[OrbMol (a learned potential, on PBE0 structures)] insertion of Al(OH) into the H₃Si–SiH₂OH bond: ΔEr = -51.29 kJ mol⁻¹, singlet–triplet gap of the inserting species = 97.76 kJ mol⁻¹
[OrbMol (a learned potential, on PBE0 structures)] the insertion of Al(NH2) into H3Si-SiH3: ΔEr = -84.72 kJ mol⁻¹, singlet–triplet gap of the inserting species = 130.87 kJ mol⁻¹
[OrbMol (a learned potential, on PBE0 structures)] insertion of AlF into the H₃Si–SiH₂OH bond: ΔEr = -36.70 kJ mol⁻¹, singlet–triplet gap of the inserting species = 70.23 kJ mol⁻¹
[ωB97M-V (Psi4)] the insertion of AlF into H3Si-SiH3: ΔEr = -35.25 kJ mol⁻¹, singlet–triplet gap of the inserting species = 357.28 kJ mol⁻¹